Crystal; Symmetry; Case; Theory; Remark; Vacuum work function [eV]
Co3 Fe3 Ni1; I4mm, #107; (110) surface, 8.7 Å thick film; r2SCAN; -; 4.4
Ba3Pd2Ga2; Immm; (100) surface, 10.9 Å film; TASK; -; 2.0
Mn2 S4 Ti1; Cm, #8; (010) surface, 8.0 Å thick film; PBEsol; doubtful; 5.0
NiCu2Al2; Cm; (010) surface, 3.5 Å film; r2SCAN+rVV10; -; 4.3
Mg6AuGa; -; (100) film, about 7 Å thick ({110} on the underlying tetragonal axes), with Al for the outermost Mg; r2SCAN; -; 4.4
NbWS3Se; Pm; sheet, 2 layers; HSE06+D3(BJ); doubtful; 5.8
Ho1 Tl3; Pm-3m, #221; (111) surface, 8.1 Å thick film; PBEsol; -; 3.7
Co3 Pt4 W2; C2/m, #12; (100) surface, 12.1 Å thick film; PBEsol; -; 4.4
In1 Rh2 Ta2; -; (001)-cut slab, around 8 Å in thickness, indices relative to the ordered structure's axes, outermost Ta exchanged for Mo; PBEsol; -; 4.3
Au1 La1 Sn1; P6_3mc, #186; (11-20) surface, 7.1 Å thick film; PBEsol; -; 3.8
Mo1 V3; Cmcm, #63; (001) surface, 6.4 Å thick film; HSE06; -; 4.9
Al1 Hf1 Rh1; Pnma, #62; (100) surface, 12.6 Å thick film; r2SCAN+SOC; -; 3.2
dihafnium nitride; P-3m1, #164; (11-20) surface, 14.4 Å thick film; optB86b-vdW; -; 3.3
Mg4Ag3Sn; R-3m; (11-20) surface, 11.8 Å film; HSEsol; -; 4.0
Ag8 Al3; C2/m, #12; (001) surface, 10.1 Å thick film; MS1; -; 4.1
Sr3Ir2Ga4; C2/m; (010) surface, 6.7 Å film; HSE12s; -; 3.2